First-principles data

crystal & system & method & remark & result \\
\hline
low-cristobalite SiO₂(101) (single-silanol coverage: 4.9 nm⁻²) & band of the antisymmetric Mo-Cl stretch of Cl bonded to Mo (the lower in wavenumber of 2 such; one mode per cell) at the reacting site before the step O-MoCl4* + NH3 → O-MoCl3(NH2)* + HCl (earlier: MoCl5 binds at O-H and loses Cl as HCl), 1.6 nm² per periodic cell & rev-vdW-DF2 & such values missed their lab check in r2SCAN+rVV10; less sure, as it couples to atoms that were held & harmonic normal-mode frequency 372 cm^-1 \\
dimerized Si(100) slab (2×1 reconstruction, one terminal H per dimer atom) & band of the bend of SiH bonded to three Si (mixed with the symmetric Si-C stretch of CH3 bonded to Si; 3 modes per cell) at the reacting site after the step Si-H* + SiMe3Cl → Si-SiMe3* + HCl, 1.2 nm² per periodic cell & PBEsol & the product may have lower forms & intensity-weighted harmonic frequency ΣI_iω_i/ΣI_i 583 cm^-1 \\